Computed values

Task: estimate the r2SCAN+rVV10 result for a neutral missing Mg atom in MgMn2Cl6 [C2/m, #12] (supercell of 36 atoms) (remark: not the ground state).
Answer: theoretical largest eigenvalue gap in the neighborhood of the Fermi level 1.700 eV and theoretical HOMO-LUMO energy gap ΔEHL 0.221 eV

Q: What does HSE06+D3(BJ) give for Mo2NbVSe8 [Pmm2, #25]?
A: The theoretical bandgap is 0.00 eV.

Q: What does HSE06 give for an In-on-Ga substitution in AgGaGeSe4 [I-4, #82] (1 in every 5 substituted)?
A: The lattice parameter along the a axis is 5.862 Å, the unit-cell edge length c is 10.60 Å, the average of the 4 shortest interatomic distances from the doping site is 2.600 Å and the lattice volume change on a per-atom basis is 0.914 %.

Q: What does HSEsol give for a (10-10)-oriented Y3CuGa2Al3 surface [P-62m, #189] (17.9 Å thick film)?
A: The E_vac − EF is 3.27 eV.

Task: estimate the MACE-MPA-0 (machine-learned potential) result for Rb2VCl4Br2 [I4/mmm, #139].
Answer: Voigt–Reuss–Hill shear modulus 4.65 GPa, polycrystalline Young's modulus (Hill) 11.70 GPa, C11 18.07 GPa, C12 4.21 GPa, C13 4.95 GPa and C33 10.43 GPa

Task: estimate the PET-MAD-S 1.6 (machine-learned potential) result for a (11-20)-oriented RbPdF6 surface [R-3m, #166] (3.9 Å thick film).
Answer: E_surf 0.16 J/m^2

Q: What does HSE06 give for Mg2RuGa [P63/mmc, #194] (remark: doubtful: it includes the strain energy of another functional's geometry)?
A: The formation enthalpy is -0.24 eV/atom.

Q: What does PBEsol give for Ni4Cu4Zn [I4/mmm, #139]?
A: The mean density of states in a window of roughly ±0.2 eV centred on EF is 0.843 states/eV per atom, the Voigt–Reuss–Hill shear modulus is 75.64 GPa, the polycrystalline Young's modulus (Hill) is 200.3 GPa, the C11 is 324.2 GPa, the C12 is 86.57 GPa and the C13 is 159.2 GPa.

Q: What does PET-OMat-S+D3(BJ) (machine-learned potential) give for a Cu-on-Be substitution in Be2Cl3I [Cm, #8] (1 in every 12 substituted)?
A: The substitutional energy is 2.53 eV.

Task: estimate the r²SCAN result for a (010)-oriented Ag4CuIn surface [Amm2, #38] (5.9 Å thick film) (remark: doubtful).
Answer: mean density of states in a window of roughly ±0.2 eV centred on EF 0.320 states/eV per atom

Q: What does PBEsol give for a (100)-oriented Zr4IrGa surface [I422, #97] (16.5 Å thick film)?
A: The E_surf is 2.10 J/m^2.

Task: estimate the PET-OMat-S (machine-learned potential) result for a (11-20)-oriented CaYPt4In2 surface [P-6m2, #187] (9.1 Å thick film).
Answer: E_surf 0.97 J/m^2

Q: What does HSE06 give for a two-dimensional (2D) nanosheet of Ga3TeSeS (remark: doubtful)?
A: The ionisation energy is 5.73 eV.

Q: What does rev-vdW-DF2 give for Zr2I5Br [Amm2, #38]?
A: The V/N is 36.7 Å3/atom.

Task: estimate the PBEsol result for NbMoC2 [P-62m, #189].
Answer: formation enthalpy -0.21 eV/atom

Q: What does vdW-DF3-opt1 give for YNi5B2 [Immm, #71]?
A: The mean density of states in a window of roughly ±0.4 eV centred on EF is 0.515 states/eV per atom.

Q: What does PET-MAD-S 1.6 (machine-learned potential) give for a neutral Sn-on-Ag antisite (4-fold site) in La2Ag3CuSn4 [P-4m2] (30-atom cell, from the pure elements)?
A: The formation enthalpy is 0.62 eV.

Task: estimate the HSE06+D3 result for a two-dimensional (2D) nanosheet of SrH2S2 [P-3m1, #164] (1 layer thick).
Answer: theoretical lowest direct band-gap energy E_dir 4.926 eV and hole effective mass mh* harmonically averaged over directions 0.840 m_e

Q: What does r²SCAN give for an Y-on-Ba substitution in Ba2LaRuO6 [R-3, #148] (1 in every 6 substituted) (remark: not the ground state)?
A: The total magnetic moment per cell is 8 Bohr magnetons and the maximum local spin moment is 1.704 Bohr magnetons.

Q: What does r²SCAN give for magnesium orthosilicate [I41/amd, #141]?
A: The lattice parameter along the a axis is 5.694 Å and the unit-cell edge length c is 8.051 Å.

Q: What does r2SCAN+rVV10 give for B substituting for Si (site 2 of 5) in Sn2Si5 [C2/m] (1 in 30)?
A: The theoretical HOMO-LUMO energy gap ΔEHL is 0.000 eV.

Q: What does LDA give for the (110) surface of Y2NiIn [P4/mmm] (12.0 Å film)?
A: The mean density of states in a window of roughly ±0.2 eV centred on EF is 0.721 states/eV per atom.

Q: What does HSE06 give for TiTaPt2Al4 [Pmm2, #25]?
A: The theoretical bandgap is 0.00 eV.

Q: What does HISS give for a (100)-oriented PdAu2Zn6 surface [C2/m, #12] (8.3 Å thick film) (remark: doubtful: it includes the strain energy of another functional's geometry)?
A: The E_surf is 1.27 J/m^2.